DFT results

Compound	System	Theory	Remark	Kinetic isotope effect on the reverse rate, hydrogen over deuterium (at 125 °C)	Kinetic isotope effect on the reverse rate, hydrogen over deuterium (at 400 °C)
oxygen vacancy (V_O) in the vicinity of the β-Ga2O3(-201)/amorphous SiO2 interface	0.4 Å into the amorphous SiO2 from interface 1, total charge +2, reaction: H in the O vacancy + H on a nearby anion → the vacancy + H2	r2SCAN + harmonic transition-state theory	one path at one site in one model; an end point may not be fully relaxed; more than one step, with one saddle converged; the products have a lower arrangement; only H's modes are counted; no tunnelling; not checked against measurements	1.6	1.8
a Si dangling bond (backed by two Si and one O) near the interface of HfSiO4 on Si(001)	0.7 Å into the Si from interface 1, the upper (001) face of Si against HfSiO4, total charge -1, reaction: Si-H + H in a bond of the channel → bare Si + H2	r2SCAN + harmonic transition-state theory	one path at one site in one model; the bonds that change differ from those named; the H2 is bound to the site; only H's modes are counted, with one too many at the saddle; no tunnelling; the same calculation in HSE06 missed its lab check	2.2	1.6
regular O atom near the interface of SiO2 on Si0.5Ge0.5(001) strained to Si	0.5 Å into the amorphous SiO2 from interface 1, total charge +1, reaction: H in a bond of the channel → H on the interface's O	r2SCAN + harmonic transition-state theory	one path at one site in one model; only H's modes are counted; no tunnelling; not checked against measurements	5.1	2.7
V_N near the interface of coherently strained Al0.25Ga0.75N on GaN(0001)	4.2 Å into the GaN from interface 1, the Ga face, (0001), of GaN against Al0.25Ga0.75N, total charge +1, reaction: the N vacancy + H2 → 2 H on its cations	r2SCAN + harmonic transition-state theory	one path at one site in one model; only H's modes are counted; no tunnelling; not checked against measurements	1.5	1.4